## amorphous InGaZnO₄, H atom (neighbours In at 1.78 Å (which has 3 O), In at 2.14 Å (5 O); nearest O at 2.66 and 2.81 Å) at an O vacancy holding two H (charge 0; as two H on metals; the missing O was bonded to 3 In and 1 Zn; nearest metals In at 2.1 Å, In at 2.3 Å, Zn at 2.3 Å, In at 2.4 Å and Zn at 2.9 Å)
DFT-r2SCAN results
remark: such values missed their lab check, which had only other elements; a learned potential made the glass; includes a lasting rearrangement of the glass
quadrupole coupling C_Q of ²H: 0.058 MHz
field-gradient asymmetry η: 0.15